monoclinic K$_{2}$CoF$_{2}$Br$_{2}$ in No. 12 was studied in DFT-r2SCAN, where its formation energy per atom equals -2.1 eV/atom.
Within MACE-MPA-0 (machine-learned potential), cubic zirconium monogermanide (ZrGe) in No. 225 is found to have a formation energy per atom of -0.7 eV/atom.
Within DFT-HSE06, trigonal BaZn$_{2}$Si$_{2}$ in No. 164 (remark: doubtful: it includes the strain energy of another functional's geometry) is found to have a formation energy per atom of 0.0 eV/atom.
trigonal InSiS$_{3}$ in No. 162 was studied in rev-vdW-DF2, where its formation energy per atom equals -0.7 eV/atom.
rhombohedral Zn$_{3}$MoO$_{6}$ in No. 148 was studied in DFT-r2SCAN, where its formation energy per atom equals -1.7 eV/atom.
rhombohedral Mg$_{2}$AlGa$_{3}$O$_{8}$ in No. 166 was studied in RPA@r²SCAN, where its formation energy per atom equals -2.7 eV/atom.
Within r²SCAN+D4, orthorhombic Na$_{4}$TlI$_{5}$ in No. 71 is found to have a formation energy per atom of -1.5 eV/atom.
Within PET-MAD-S 1.6+D3(BJ) (machine-learned potential), cubic Ca$_{2}$AgSb in No. 225 is found to have a formation energy per atom of -0.8 eV/atom.
tetragonal Mn$_{2}$InGe in No. 123 was studied in DFT-HSE06 (remark: doubtful: it relaxed to a cell whose proportions differ from the given one's by over 8%), where its formation energy per atom equals 0.0 eV/atom.
Within r²SCAN+rVV10, rhombohedral Sn$_{2}$CSi in No. 160 is found to have a formation energy per atom of 0.6 eV/atom.
Within r²SCAN+D3(BJ), trigonal SnReS$_{3}$Se in No. 156 is found to have a formation energy per atom of -0.3 eV/atom.
Within HSE06+D3(BJ), trigonal Ta$_{4}$Se$_{3}$S$_{5}$ in No. 156 is found to have a formation energy per atom of -1.1 eV/atom.
Within DFT-PBEsol, monoclinic AlGa$_{3}$O$_{4}$ in No. 5 is found to have a formation energy per atom of -1.8 eV/atom.
Within DFT (LDA), hexagonal strontium telluride (SrTe) in No. 194 (remark: doubtful: it includes the strain energy of another functional's geometry) is found to have a formation energy per atom of -1.7 eV/atom.
Within DFT-HSE06, In4AlSb4As in Imm2 is found to have a formation energy per atom of -0.3 eV/atom.
tetragonal chromium disilicide (CrSi$_{2}$) in No. 139 was studied in RPA@r²SCAN, where its formation energy per atom equals -0.3 eV/atom. When CrSi2 (hexagonal, P6222) is measured, the formation enthalpy is -100.5 kJ/mol (298 K).
Within PBEsol+SOC, orthorhombic Pb₂SnSTeSe in Imm2 (remark: doubtful: it includes the strain energy of another functional's geometry) is found to have a formation energy per atom of -0.4 eV/atom.
Within DFT-r2SCAN, Nb3VGa2C2 in P3m1 is found to have a formation energy per atom of -0.6 eV/atom.
tetragonal WPt$_{2}$Ni in No. 139 was studied in TPSS, where its formation energy per atom equals -0.2 eV/atom.
tetragonal AgLiHgSiSe$_{4}$ in No. 82 was studied in PBEsol+D3(BJ), where its formation energy per atom equals -0.4 eV/atom.
Within DFT-r2SCAN, rhombohedral Ca$_{2}$Pt$_{3}$Rh in No. 166 is found to have a formation energy per atom of -0.9 eV/atom.
Within DFT-PBEsol, hexagonal Li$_{2}$Cu$_{2}$SeTe in No. 187 is found to have a formation energy per atom of -0.5 eV/atom.
Within mBEEF, KNaTl2Br4 in P2/m is found to have a formation energy per atom of -1.5 eV/atom.
rhombohedral MgCdZn$_{2}$Te$_{4}$ in No. 160 was studied in MACE-MPA-0 (machine-learned potential), where its formation energy per atom equals -0.6 eV/atom.
rhombohedral potassium trichloride (KCl$_{3}$) in No. 166 was studied in rSCAN, where its formation energy per atom equals -1.1 eV/atom.
Within DFT (LDA), tetragonal Mn₂PSiY in I4mm, tetragonal (remark: doubtful: it includes the strain energy of another functional's geometry) is found to have a formation energy per atom of -0.8 eV/atom.
Within DFT-r2SCAN, tetragonal Gd$_{2}$ScInO in No. 123 (remark: not the ground state) is found to have a formation energy per atom of -1.6 eV/atom.
orthorhombic Y$_{2}$GaSi$_{2}$ in No. 71 was studied in r²SCAN+D3(BJ)-ATM, where its formation energy per atom equals -0.8 eV/atom.
Within vdW-DF3-opt1, hexagonal HfRhP in No. 189 (remark: doubtful: it includes the strain energy of another functional's geometry) is found to have a formation energy per atom of -1.2 eV/atom.
monoclinic K$_{4}$Pb$_{2}$BiSb$_{3}$ in No. 8 was studied in DFT-PBEsol, where its formation energy per atom equals -0.2 eV/atom.
Within DFT-r2SCAN, GaB2NP2 in P3m1 is found to have a formation energy per atom of -0.5 eV/atom.
Within DFT-r2SCAN, LiNi7 in Fm-3m is found to have a formation energy per atom of 0.0 eV/atom.